{"compound": "defect chalcopyrite Ga2ZnSe4", "space_group": "I-4, #82", "system": "+1% equibiaxial strain in (001)", "method": "r²SCAN", "hole effective mass (harmonic mean over directions) [mₑ]": 0.352, "elastic strain energy [meV/atom]": 0.761, "half-trace of the in-plane stress tensor (compression negative) [GPa]": 0.614}
{"compound": "ordered Hf0.25Zr0.75O2", "space_group": "P-4m2, #115", "system": "+0.75% equibiaxial strain in (001)", "method": "PET-OMat-S (machine-learned potential)", "elastic strain energy [meV/atom]": 2.157, "half-trace of the in-plane stress tensor (compression negative) [GPa]": 3.967}
{"compound": "ordered Cd0.75Zn0.25Se0.75Te0.25", "space_group": "P3m1, #156", "method": "PET-OMAD-S (machine-learned potential)", "atomic volume [Å^3/atom]": 28.1}
{"compound": "ordered In0.75Ga0.25Se0.5S0.5", "space_group": "P3m1, #156", "system": "-2.4% equibiaxial strain in (0001)", "method": "PET-OMat-S+D3(BJ) (machine-learned potential)", "elastic strain energy [meV/atom]": 8.960, "half-trace of the in-plane stress tensor (compression negative) [GPa]": -2.354}
{"compound": "SnSSe", "space_group": "P3m1, #156", "system": "P3m1 ordered phase, 40% dissimilar pairs", "method": "PET-OMat-S+D3(BJ) (machine-learned potential)", "relative energy vs. the P3m1 ordering with 20% heteroatomic pairs [meV/atom]": 1.718}
{"compound": "BiSbI6", "system": "two-dimensional structure, uniaxial strain of +2% parallel to the shortest primitive vector", "method": "HSE", "IP [eV]": 6.88}
{"compound": "ordered Al0.5Ga1.5O3", "space_group": "Cm, #8", "system": "uniaxial [001] strain of -1%", "method": "GGA-PBE", "a-axis length [Å]": 12.37, "unit cell dimension b [Å]": 3.039, "unit-cell edge length c [Å]": 5.780, "ρ_calc [g cm⁻³]": 5.224, "average nearest-neighbor distance ⟨dNN⟩ [Å]": 1.876, "shortest Ga–neighbor distance in the first coordination shell [Å]": 1.849}
{"compound": "MoReTa2S8", "space_group": "Pmm2, #25", "method": "PBE+D3(BJ)", "calculated electronic band gap [eV]": 0.00}
{"compound": "antiperovskite RhFe3N", "space_group": "Pm-3m, #221", "system": "+0.5% equibiaxial strain in (001)", "method": "LDA (VWN)", "calculated electronic band gap [eV]": 0.00}
{"compound": "ordered CdS0.5Se0.5", "space_group": "I212121, #24", "system": "+2% (001) biaxial strain, out-of-plane dimension fixed", "method": "PET-OMat-S (machine-learned potential)", "elastic strain energy [meV/atom]": 6.872, "half-trace of the in-plane stress tensor (compression negative) [GPa]": 1.883}
{"compound": "IrRhCo2", "space_group": "R-3m", "system": "+1.5% shear strain between [0001] and [1-100]", "method": "GGA-PBEsol", "density of electronic states g(E) within roughly 0.2 eV on either side of the Fermi level [states/eV per atom]": 1.389, "mean Fermi speed [10⁵ m/s]": 3.567, "spin polarisation near the Fermi level [%]": -17.39, "max. atomic spin moment ms [μ_B]": 1.743, "elastic strain energy [meV/atom]": 1.011, "shear component of the stress tensor [GPa]": 1.780}
{"compound": "ordered Mg0.2Zn0.8O", "space_group": "P63mc, #186", "method": "rigid-ion Morse (force field)", "atomic volume [Å^3/atom]": 11.7}
{"compound": "VMnB4", "space_group": "Pmmm", "method": "GGA-PBEsol", "ΔEf [eV atom⁻¹]": -0.54}
{"compound": "RuBr3", "space_group": "P63/mcm, #193", "system": "+1.2% equibiaxial strain in (0001)", "method": "r2SCAN+rVV10", "density of electronic states g(E) within roughly 0.2 eV on either side of the Fermi level [states/eV per atom]": 0.707}
{"compound": "Zr", "space_group": "Fm-3m", "observed": "Zr (hcp, P63/mmc): bulk modulus 89.8 GPa (polycrystal, 298 K)", "method": "ADP (force field)", "incompressibility [GPa]": 125}
{"compound": "ordered Sn0.2Si0.8", "space_group": "R3m, #160", "system": "+0.75% equibiaxial strain in (0001)", "method": "WC", "remark": "doubtful: the gap is so narrow that the bands may be crossed or inverted", "calculated electronic band gap [eV]": 0.05}
{"compound": "Ba2OI2", "space_group": "Cmmm", "method": "GGA-PBEsol", "atomic volume [Å^3/atom]": 35.0}
{"compound": "ReSnS2Te2", "space_group": "Pmn21, #31", "method": "PET-OMAD-S (machine-learned potential)", "remark": "doubtful: it includes the strain energy of another functional's geometry", "ΔEf [eV atom⁻¹]": -0.10}
{"compound": "YAlN2", "space_group": "P3m1", "system": "on the lattice of InAlN2", "method": "PET-OMAD-S (machine-learned potential)", "lowest optical-branch frequency at the BZ center (negative for an imaginary mode) [cm-1]": 132.7}
{"compound": "SnGeTe2", "space_group": "Cm", "method": "MACE-MPA-0 (machine-learned potential)", "atomic volume [Å^3/atom]": 30.9}
{"compound": "antiperovskite GaCr3N", "method": "GGA-PBEsol", "density of electronic states g(E) within roughly 0.2 eV on either side of the Fermi level [states/eV per atom]": 0.997, "modulus of rigidity (Hill average) [GPa]": 124.6, "E_VRH [GPa]": 322.7, "elastic tensor component C11 [GPa]": 518.8, "elastic tensor component C12 [GPa]": 133.2, "elastic tensor component C44 [GPa]": 92.38}
{"compound": "ordered Hf0.5Zr0.5SSe", "system": "two-dimensional structure, in-plane εxx = εyy = -1%", "method": "HSE06@PBE", "calculated minimum direct band gap [eV]": 1.448}
{"compound": "W2MoO9", "space_group": "P-3m1", "system": "+1.6% uniaxial strain along [0001]", "method": "GGA-PBEsol", "avg. transverse strain εT [%]": -0.585}
{"compound": "PtSe2", "system": "two-dimensional structure, uniaxial strain εyy = +2.4%, y in-plane and ⊥ shortest lattice vector", "method": "GGA-PBEsol", "IP [eV]": 5.68}
{"compound": "Co4Fe9Mn3", "space_group": "Pmmm, #47", "method": "SevenNet-l3i5 (machine-learned potential)", "incompressibility [GPa]": 174}
{"compound": "Nb4Ta3ZrN8", "space_group": "P3m1, #156", "system": "-0.5% equibiaxial strain in (0001)", "method": "PET-MAD-S 1.6 (machine-learned potential)", "elastic strain energy [meV/atom]": 1.069, "half-trace of the in-plane stress tensor (compression negative) [GPa]": -3.225}
{"compound": "ordered Hf0.5Ti0.5O2", "space_group": "P21/m, #11", "method": "GGA-PBEsol", "atomic volume [Å^3/atom]": 10.5}
{"compound": "SnZnO3", "space_group": "C2/m, #12", "method": "MACE-MPA-0 (machine-learned potential)", "ΔEf [eV atom⁻¹]": -1.69}
{"compound": "CaBa2As2", "space_group": "Cmc21, #36", "system": "+3.6% (001) biaxial strain, out-of-plane dimension fixed", "method": "PBE+D3", "remark": "doubtful: it includes the strain energy of another functional's geometry", "elastic strain energy [meV/atom]": 7.590}
{"compound": "WZrSi4", "space_group": "F222, #22", "method": "GGA-PBE", "density of electronic states g(E) within roughly 0.2 eV on either side of the Fermi level [states/eV per atom]": 0.273}
{"compound": "CdZn2Sc2O6", "space_group": "R3m", "method": "MACE-MPA-0+D3(BJ) (machine-learned potential)", "modulus of rigidity (Hill average) [GPa]": 34.82, "E_VRH [GPa]": 96.00, "elastic tensor component C11 [GPa]": 195.4, "elastic tensor component C12 [GPa]": 121.2, "elastic tensor component C13 [GPa]": 83.43, "elastic tensor component C33 [GPa]": 217.7}
{"compound": "Cd2MgSTe2", "space_group": "Imm2, #44", "method": "PET-OMat-S (machine-learned potential)", "modulus of rigidity (Hill average) [GPa]": 14.76, "E_VRH [GPa]": 39.41, "Poisson's ratio νH in the Hill approximation": 0.335, "aggregate compressional wave velocity VP [km s⁻¹]": 3.562, "S-wave velocity of the polycrystalline material [km s⁻¹]": 1.775, "θD from the mean sound velocity [K]": 187.4}